First-principles data

When PS2TeY4 (P2/m, no. 10) is calculated with r2SCAN meta-GGA, the ε_2^inter(3 eV) is 4.0 and the ε_2^inter(5 eV) is 7.6. We ran r2SCAN+U on CeK3La2O6 (C2/m, no. 12) and found that its Ce local moment is 0.93 μB. When Ce3HfS8Tl3 (R-3m, no. 166) is calculated with r2SCAN+rVV10, the conduction-band effective mass is 0.80 m_e. When As2IrSr (R-3m, no. 166) is calculated with r2SCAN meta-GGA, the minimum iridium–arsenic bond distance d_min is 2.55 Å and the minimum strontium–arsenic bond distance d_min is 3.07 Å. When La2MgTe4 (I-42d) is calculated with r2SCAN+rVV10, the centre of gravity of the occupied Te 5p states with respect to the top of the valence band is -2.16 eV. We ran r2SCAN meta-GGA on CaPdAl (Pnma) and found that its resistivity × MFP, worst axis is 42.5 ×10⁻¹⁶ Ω m². We ran r2SCAN meta-GGA on AgLiO14S4 (P-1, no. 2) and found that its V_zz at the Li nucleus is 0.037 ×10²¹ V/m², its asymmetry parameter η of the Li EFG tensor is 0.60, its magnitude of e²qQ/h at the Li site is 0.036 MHz, its frequency of the uppermost Li NQR line is 0.019 MHz, its V_zz at the Ag nucleus is -8.57 ×10²¹ V/m² and its asymmetry parameter η of the Ag EFG tensor is 0.47. We ran r2SCAN meta-GGA on Ba2Cd3In (Cm, no. 8) and found that its average Ba Bader charge is 1.19 e, its average Cd Bader charge is -0.55 e and its average In Bader charge is -0.72 e. We ran r2SCAN+rVV10 on Ba2GdInSe5 (Cmc2_1, no. 36) and found that its V_zz at the Gd nucleus is 3.42 ×10²¹ V/m², its asymmetry parameter η of the Gd EFG tensor is 0.76, its magnitude of e²qQ/h at the Gd site is 105 MHz, its frequency of the uppermost Gd NQR line is 57.4 MHz, its V_zz at the In nucleus is 9.84 ×10²¹ V/m² and its asymmetry parameter η of the In EFG tensor is 0.86. We ran r2SCAN meta-GGA on Pt6SbSiSr2 (C2/m, no. 12) and found that its formation energy per atom is -0.79 eV atom⁻¹. We ran r2SCAN+rVV10 on Ag2InSSe2 (Cc, no. 9) and found that its elastic stiffness constant C11 is 71.0 GPa, its elastic stiffness constant C12 is 48.9 GPa, its elastic stiffness constant C13 is 48.9 GPa, its elastic stiffness constant C22 is 77.8 GPa, its elastic stiffness constant C23 is 49.1 GPa and its elastic stiffness constant C33 is 79.3 GPa. We ran r2SCAN+rVV10 on Br9CdCs3Cu2 (P-3m1, no. 164) and found that its net magnetization is 0.00 μB/atom. We ran r2SCAN meta-GGA on LaY2Co9 (R-3m) and found that its mean atomic volume is 15.1 Å³ per atom. When As5La7P (Cmcm, no. 63) is calculated with r2SCAN+rVV10, the net magnetization is 0.07 μB/atom. We ran HSE06 hybrid DFT on LiBi2InO6 (R3) and found that its calculated lowest direct bandgap is 2.21 eV, its calculated electronic band gap E_g with SOC included is 1.86 eV and its calculated lowest direct energy gap with spin–orbit effects is 2.17 eV. We ran r2SCAN meta-GGA on Ba6Ir5O16 (Cmce) and found that its formation energy per atom is -1.92 eV atom⁻¹.